Simulation summary

## ordered Sc0.8In0.2N in C2/m, +1% (001) biaxial strain
r²SCAN results
lattice parameter a: 10.73 Å
b-axis lattice constant: 3.251 Å
cell parameter along the c axis: 7.852 Å
density: 5.097 g cm⁻³
mean NN distance: 2.235 Å
shortest In–X distance (X in the first shell): 2.310 Å

## MgCd2ZnO4 in Pm, +0.8% biaxial strain in the (100) plane
PBE+D4 results
hole effective mass (harmonic mean over directions): 0.386 mₑ